{"formula": "Ge(111) surface with each topmost Ge atom bonded to one Cl atom", "case": "etch step (*Ge)3GeCl + H2O(g) + H2O(g) → (*Ge)3Ge(OH) + HCl(g) + H2O(g) (H2O replacing Cl, with a second H2O as the proton's relay), 1.25 nm² cell", "xc": "r2SCAN+rVV10", "new Ge-O bond length in the product [Å]": 1.78}